formula; system; theory; remark; Hf 4f7/2 binding energy (referenced to the vacuum level of the adsorbate-free surface, calibrated to one measured line) [eV]
bare monoclinic HfO2(001); "surface Hf atom (bonded to 6 O, and to Cl of the adsorbate; 1.2 Å below the adsorbate-free surface's top heavy atom) beside intact adsorbed TaCl5, coverage 0.95 per nm²"; r2SCAN ΔSCF on r2SCAN+rVV10 geometries; "its lab check passed, but had no case like this; the surface is metastable, as it has a lower form; its calibration, in a metal, may not carry over; at best metastable, as a reacted form is lower; less sure for a transition metal in a compound"; 22.43